First-principles data

According to r²SCAN+U, HfTi4V6O16 (space group R-3m, no. 166) has a D_calc of 4.95 g cm⁻³.
According to r²SCAN+U+rVV10, AgFeO(SeO3) (space group P21/c) has a D_calc of 5.75 g cm⁻³.
At the r2SCAN level, ZnGe2MoO8 (space group P2) shows a D_calc of 6.02 g cm⁻³, a decomposition energy (negative if stable) of 76 meV per atom and a cohesion energy of 4.96 eV/atom.
At the r2SCAN level, CaGa2WTe6 (space group P-1, no. 2) shows a D_calc of 5.75 g cm⁻³, a decomposition energy (negative if stable) of 68 meV per atom, a cohesion energy of 3.49 eV/atom and a total density of states (TDOS) at E_F of 0.04 per eV per atom.